formula  case  theory  remark  result
CHCHCH* dissociation to CHCHC* + H* on Ni-terminated δ-Ni2Si(100) (cell axes ordered b < a < c)  -  harmonic transition-state theory on r2SCAN+rVV10//rev-vdW-DF2  the same calculation in rev-vdW-DF2 missed its lab check on barriers  log10 of the forward rate constant in s⁻¹ (200 °C) 7.8; log10 of the forward rate constant in s⁻¹ (300 °C) 8.8; log10 of the forward rate constant in s⁻¹ (400 °C) 9.4; log10 of the backward rate constant in s⁻¹ (300 °C, per site at unit coverages) 9.2
the reaction PH2* → PH* + H* on Si-terminated hexagonal MoSi2(10-11)  -  harmonic transition-state theory on RPBE//rev-vdW-DF2  the surface itself rearranges; the saddle is mainly another motion than the bond's breaking  log10 of the forward rate constant in s⁻¹ (200 °C) 6.1; log10 of the forward rate constant in s⁻¹ (300 °C) 7.3; log10 of the forward rate constant in s⁻¹ (400 °C) 8.2
reaction IrCl(CO)3* + AlH3* → Ir(CO)3* + AlH3Cl* on the Al/Ir-terminated IrAl(110) surface  -  harmonic transition-state theory on RPBE//rev-vdW-DF2  a bond is so stretched that an adsorbate may be little more than its pieces; the path may rise further; the barrier may be far too high, as the path may not begin at the reactant's lowest pose; only an estimate, as no saddle converged  log10 of the forward rate constant in s⁻¹ (200 °C, per site at unit coverages) 2.2; log10 of the forward rate constant in s⁻¹ (300 °C, per site at unit coverages) 4.0; log10 of the forward rate constant in s⁻¹ (400 °C, per site at unit coverages) 5.2; log10 of the backward rate constant in s⁻¹ (300 °C, per site at unit coverages) -7.8
H-transfer step from adsorbed SiH2F2 to the Mo(110) surface, SiH2F2* → SiHF2* + H*  -  harmonic transition-state theory on optB88-vdW//rev-vdW-DF2  the same calculation in rev-vdW-DF2 missed its lab check on barriers; it probably has a faster way to split  log10 of the forward rate constant in s⁻¹ (200 °C) 12.8; log10 of the forward rate constant in s⁻¹ (300 °C) 12.8; log10 of the forward rate constant in s⁻¹ (400 °C) 12.9; log10 of the backward rate constant in s⁻¹ (300 °C, per site at unit coverages) 10.3; log10 of the reaction probability per collision from the gas (300 °C) 0.0
the reaction POF3* → PF3* + O* on Rh(111)  -  harmonic transition-state theory on r2SCAN+rVV10//rev-vdW-DF2  the same calculation in rev-vdW-DF2 missed its lab check on barriers; the slab's lower magnetic state isn't used  log10 of the forward rate constant in s⁻¹ (200 °C) 11.3; log10 of the forward rate constant in s⁻¹ (300 °C) 11.6; log10 of the forward rate constant in s⁻¹ (400 °C) 11.8; log10 of the backward rate constant in s⁻¹ (300 °C, per site at unit coverages) 4.4; log10 of the reaction probability per collision from the gas (300 °C) -0.1
surface reaction Al(acac)(ads) → Al(ads) + acac(ads) on Ir(111)  acac: acetylacetonate  harmonic transition-state theory on RPBE//rev-vdW-DF2  DFT didn't follow the whole path  log10 of the forward rate constant in s⁻¹ (200 °C) -19.5; log10 of the forward rate constant in s⁻¹ (300 °C) -14.2; log10 of the forward rate constant in s⁻¹ (400 °C) -10.4; log10 of the backward rate constant in s⁻¹ (300 °C, per site at unit coverages) 8.6
CHOH* → CH* + OH* on Ru(10-11)  -  harmonic transition-state theory on RPBE//rev-vdW-DF2  -  log10 of the forward rate constant in s⁻¹ (200 °C) 9.3; log10 of the forward rate constant in s⁻¹ (300 °C) 10.0; log10 of the forward rate constant in s⁻¹ (400 °C) 10.4; log10 of the backward rate constant in s⁻¹ (300 °C, per site at unit coverages) -4.5
dissociation of adsorbed cyclo[CH(SiCl)CHCHCHCH] into adsorbed Cp and adsorbed SiCl on Si-terminated C54-TiSi2(111)  -  harmonic transition-state theory on r2SCAN+rVV10//rev-vdW-DF2  the same calculation in rev-vdW-DF2 missed its lab check on barriers  log10 of the forward rate constant in s⁻¹ (200 °C) 4.0; log10 of the forward rate constant in s⁻¹ (300 °C) 5.5; log10 of the forward rate constant in s⁻¹ (400 °C) 6.6